First-principles data

When interstitial hydrogen at the Σ3 (112)[1-10] symmetric tilt GB in RuAl (CsCl structure type) (solute concentration at the boundary of 1 atom/0.87 nm²) is calculated with RPBE (remark: not checked against measurements), the energy of the solute at its most stable segregation site minus that at an interstitial site in bulk RuAl is -0.29 eV.

We ran r2SCAN+rVV10//rev-vdW-DF2 on N2* cracking to 2 atomic N* on a CoSi2(110) slab with an Co/Si mixed termination (remark: not checked against measurements) and found that its ΔE_r (each adsorbed species calculated separately) is -0.32 eV.

When a surface Ge atom (bonded to H and 2 Ge, and to Cl of the adsorbate; level with the adsorbate-free surface's top heavy atom) beside reacted Cl2 (split into Cl (on Ge) and Cl (on Si)) on Si0.5Ge0.5(100)(2×1) surface with one hydrogen atom bonded to each end of every dimer (at a coverage of 0.82/nm²) is calculated with r2SCAN on r2SCAN+rVV10 geometries (remark: one random arrangement of the alloy; other products may be lower), the ground-state Bader charge of Ge is 0.75 e and the Bader atomic charge q(Ge) in the core-hole final state, hole charge counted is 0.58 e.

When a Ga atom (bonded to 4 O at 1.84 to 1.88 Å) in non-crystalline In–Ga–Zn oxide with [In]:[Ga]:[Zn] = 1:2:1 (pristine structure from quench run 1) is calculated with r2SCAN with semicore states (remark: such values missed their lab check; a learned potential made the glass), the ⁷¹Ga quadrupolar coupling constant C_Q is 14.1 MHz.

We ran r2SCAN+rVV10 on a (100) superlattice of rutile TiO2 and GeO2 (7 and 1 cation planes in turn, stress-free, space group P2/m) (remark: not checked against measurements) and found that its O contribution to the valence band maximum is 0.98, its fraction of Ti character at the bottom of the conduction band is 0.90 and its fraction of O character at the bottom of the conduction band is 0.06.

We ran r²SCAN on an O atom (bonded to 2 In, 1 Ga and 1 Zn; 3.00 Å from the defect) at interstitial H (charge +1; as a hydroxyl; nearest metals Zn at 2.6 Å, Ga at 2.7 Å, In at 2.7 Å, Zn at 2.7 Å and Zn at 2.8 Å) in amorphous InGaZnO4 (cooled at 270 K/ps) (remark: not checked against measurements; a learned potential made the glass; without the cell's charged background, about 0.2 eV higher per unit of positive charge; with the core hole its sign may differ) and found that its initial-state contribution to the O 1s binding energy shift from the average over O atoms in the defect-free film is 0.25 eV and its initial-state ΔBE(O 1s) vs. the same atom without the defect is 0.00 eV.

We ran scalar-relativistic ωB97M-V on an isolated pair of neutral Al and Se atoms (lowest electronic state found, relative to the separate atoms) (remark: not checked against measurements) and found that its potential energy of interaction with the atoms 1.2 Å apart is 33.49 eV, its potential energy of interaction with the atoms 1.3 Å apart is 21.54 eV, its potential energy of interaction with the atoms 1.4 Å apart is 13.00 eV, its potential energy of interaction with the atoms 1.5 Å apart is 6.966 eV, its potential energy of interaction with the atoms 1.6 Å apart is 2.815 eV and its potential energy of interaction with the atoms 1.8 Å apart is -1.715 eV.

We ran HSE on near-interfacial V_O defect with one Cl atom added, a-HfO2 on a-In2O3 (a-In2O3 side of interface 1, d = 2.4 Å) (remark: one site in one model; a lower structure may be missing; includes a wider rearrangement of the stack; not checked against measurements) and found that its chlorine binding energy (positive when bound, relative to the free atom) for a charge-conserving reaction at q = +2 is -0.27 eV, its chlorine binding energy (positive when bound, relative to the free atom) for E_F at the top of the valence band of amorphous In2O3 is 1.31 eV and its binding energy of Cl relative to a free Cl atom (positive if bound), Fermi level at midgap of amorphous In2O3 is 0.29 eV.

We ran r2SCAN+rVV10 on the etch step *MoF2 + *F → MoF3(g) (the Mo is an adatom, and takes F from the terrace) on Mo(110) + 3.6 F nm⁻² (terrace) (cell area 1.12 nm²) (remark: not checked against measurements; a structure isn't fully relaxed) and found that its reaction energy to the adsorbed products, before desorption is 0.74 eV.

We ran CCSD(T)//ωB97X-D3(BJ) on gas-phase negative ion formation via e⁻ + Si(O)H → SiO⁻ + H (remark: not checked against measurements) and found that its 0 K thermochemical threshold energy is 0.80 eV.

When an isolated pair of neutral Na and Re atoms (lowest electronic state found, spin-unrestricted) is calculated with scalar-relativistic MP2 (remark: less sure, as one determinant describes the pair poorly; unlike r2SCAN's), the number of unpaired electrons (n_α − n_β) at r = 2.4 Å is 6.

We ran LAK on Y3Tl5 (Cmcm, orthorhombic) (geometry optimized at the r²SCAN level, axis convention b < a < c) and found that its G/A (ballistic) across (001) is 0.328 ×10¹⁵ S/m², its G/A (ballistic) across (100) is 0.329 ×10¹⁵ S/m², its G/A (ballistic) across (010) is 0.300 ×10¹⁵ S/m², its G/A (ballistic) across (110) is 0.315 ×10¹⁵ S/m², its G/A (ballistic) across (101) is 0.316 ×10¹⁵ S/m² and its G/A (ballistic) across (011) is 0.318 ×10¹⁵ S/m².

We ran r²SCAN on an O atom (bonded to 1 Ga and 2 Zn; 2.95 Å from the defect) at interstitial H (charge -1; as a hydroxyl; nearest metals Zn at 2.4 Å, Zn at 2.4 Å, Zn at 2.5 Å, Ga at 2.8 Å and In at 3.0 Å) in non-crystalline In–Ga–Zn oxide with [In]:[Ga]:[Zn] = 1:1:2 (remark: not checked against measurements; a learned potential made the glass; it may ionize in a larger cell; metals trap two of the electrons, and in HSE06 such forms are almost never as stable as charge +1; without the cell's charged background, about 0.2 eV higher per unit of positive charge; with the core hole its sign may differ) and found that its initial-state contribution to the O 1s binding energy shift from the average over O atoms in the defect-free film is -0.54 eV and its initial-state ΔBE(O 1s) vs. the same atom without the defect is 0.14 eV.

We ran HSE06 at r2SCAN's lattice on a pair made of an oxygen vacancy and the hydrogen interstitial in α-quartz SiO2 (P3_221, trigonal) (charge -1, C1 symmetry, local vibrational mode: the 2nd highest of 2, in a phonon gap) (remark: its lab check passed, but had no case like this) and found that its harmonic wavenumber ν̃ is 994 cm^-1.

We ran CCSD(T)//ωB97X-D3(BJ) on the gas-phase dissociative electron attachment e⁻ + Si(OMe)4 → Si(OMe)3 + OCH3⁻ (remark: not checked against measurements) and found that its 0 K thermochemical threshold energy is 3.88 eV.

We ran r2SCAN+rVV10 on N2O on AlN(0001) terminated by a 3:1 mix of NH2 and NH3 on the top Al atoms (adsorbed as the whole molecule, 1.00 per square nanometre) (remark: the slab has an unscreened polarization field) and found that its deformation energy of the surface is 0.00 eV, its deformation energy of the adsorbate is 0.00 eV, its E_int between the deformed adsorbate and surface is -0.22 eV, its nonlocal dispersion contribution to the adsorption energy is -0.12 eV, its ΔZPE_ads is 0.01 eV and its maximum harmonic frequency of the adsorbate is 2341 cm^-1.

When C-substituted SiGe (F-43m, 0.926% C occupancy on the Ge site, 2.2×10²⁰ cm⁻³) (ordered alloy, periodically repeated neutral dopants, lattice constants fixed at the undoped r2SCAN values, no SOC) is calculated with TASK on r2SCAN geometries (remark: not checked against measurements), the energy shift on doping of the lowest component of the split conduction band minimum is -0.036 eV, the fraction of conduction-band-edge spectral weight in the lowest of the split levels is 48 %, the doping-induced shift of the second-lowest level of the split conduction band edge is 0.011 eV and the spectral weight of the second-lowest CBM-derived level is 49 %.

We ran LAK on r2SCAN geometries on a Zn atom (neighbours O at 1.89, 1.97 and 2.01 Å; nearest metal In at 2.77 Å; 4.78 Å from the defect) with the most spin in its sphere at an O vacancy holding one H (charge 0; as H on metal; the missing O was bonded to 1 In, 1 Ga and 2 Zn; nearest metals Ga at 1.6 Å, Zn at 1.9 Å, In at 2.6 Å, Zn at 2.6 Å and Zn at 3.6 Å) in amorphous In-Ga-Zn oxide (In:Ga:Zn = 1:3:2) (remark: not checked against measurements; a learned potential made the glass; it may ionize in a larger cell; the isotropic part lacks core polarization; this form is never the stable one in HSE06) and found that its a_iso(⁶⁷Zn) is 390 MHz, its smallest-magnitude principal value of the ⁶⁷Zn hyperfine tensor is 377 MHz, its ⁶⁷Zn hyperfine principal value (intermediate in magnitude) is 380 MHz and its ⁶⁷Zn hyperfine tensor eigenvalue of greatest magnitude is 414 MHz.

We ran transition-state theory on r2SCAN+rVV10 on RuO4 adsorbed on a full inhibitor layer of trimethoxy(propyl)silane (bound by Si(nPr)(OMe)3 → SiC6H15O3* + ½ H2; 1.9 per nm²) on clean Ru(0001) (10 Pa gas pressure, 1.57 nm² cell) (remark: not checked against measurements; with estimated vibrations) and found that its log10 of the equilibrium site occupancy (fraction of sites) by the intact molecule at 250 °C, neglecting reactions is 0.0.

When the reaction O-H* + Hf(NMe2)4 → O-Hf(NMe2)3* + HNMe2 (Hf(NMe2)4 = tetrakis(dimethylamido)hafnium) on OH-terminated disordered RuO2 layer on Ru(0001) at 3.8 OH/nm², modelling native ruthenium oxide (supercell area of 1.57 nm²) is calculated with r2SCAN+rVV10 (remark: this method missed its lab check on barriers; a structure isn't fully relaxed; includes a change of the surface's moments; includes a rearrangement of the surface; one patch of a glass that a learned potential made), the transition-state energy relative to the adsorbed state is 0.49 eV.

We ran rev-vdW-DF2 on Cl/CoSi(100) (Co/Si termination, O precoverage 10.2 nm⁻²) (A = 1.17 nm²) (remark: the surface itself rearranges; the layer rearranges into a lower form than its reference; the layer has a lower arrangement that the search missed; may include a further rebuilding of the surface) and found that its Bader charge on the adsorbate (net) is -0.72 e, its change in work function due to adsorption is 0.28 eV and its maximum harmonic vibrational wavenumber of the adsorbate is 350 cm^-1.

We ran r2SCAN+rVV10 on the reaction O-H* + Mo(NMe2)4 → O-Mo(NMe2)3* + HNMe2 (Mo(NMe2)4 = tetrakis(dimethylamido)molybdenum) on hydroxylated m-ZrO2(-111) with 4.5 bridging OH/nm² (supercell area of 1.33 nm²) (remark: not checked against measurements) and found that its reaction energy between isolated reactants and isolated products is -1.44 eV and its energy of the separated products relative to the separated reactants, with surface annealing is -1.67 eV.

When the aqueous cleavage of the Hf-O bond of Hf(OH)3-OY(OH)2(H2O) (a cluster model of doped or mixed HfO2) by HCl (3 further explicit waters, etchant at 1 mol/L, its parts already together, a path on which the metal first binds the new group) is calculated with LC-ωPBE-D3(BJ)/SMD//B3LYP-D4 (remark: this method missed its lab check; includes the metal's uptake of water; the metal may hold too few waters; forms with a further bridge, which can be much lower, were left out), the reactant-complex free energy at 25 °C, referenced to the free reactants is -147.4 kJ/mol, the G(TS1) − G(separated reactants) for Hf–Cl formation at 25 °C is -131.8 kJ/mol, the ΔG(INT) relative to isolated reactants (bond unbroken, new metal-bound group other than H₂O, T = 25 °C) is -161.2 kJ/mol, the Gibbs free energy change ΔG on going from the separated reactants to the second TS (Hf–O scission) at 25 °C is -85.5 kJ/mol and the relative Gibbs energy of the post-reaction complex (25 °C, separated reactants as zero) is -99.7 kJ/mol.

We ran HSE on zirconium incorporated on the hafnium sublattice in hafnon (HfSiO4) (remark: this charge state isn't settled) and found that its d_min(Zr–O), q = 0 is 2.12 Å, its off-center distance of the Zr dopant, charge state 0 is 0.00 Å, its d_min(Zr–O), q = -1 is 2.19 Å and its off-center distance of the Zr dopant, charge state -1 is 0.00 Å.